Computed values

HSE06 on r2SCAN geometries predicts that an H atom (neighbours Zn at 1.75 Å (which has 3 O), Zn at 1.82 Å (3 O); nearest O at 2.48 and 2.60 Å) at interstitial H (charge 0; as H on metal; nearest metals Zn at 1.7 Å, Zn at 1.8 Å, Ga at 3.1 Å, Zn at 3.4 Å and Ga at 3.6 Å) in low-density non-crystalline InGaZnO<sub>4</sub> (mass density 5.53 g/cm³) (remark: a learned potential made the glass; the structure isn't a minimum in HSE06; this form is never the stable one in HSE06) has an isotropic ¹H hyperfine coupling of 672 MHz, a principal ¹H hyperfine value (smallest in size) of 670 MHz, a principal ¹H hyperfine value (middle in size) of 670 MHz and a principal ¹H hyperfine value (largest in size) of 675 MHz.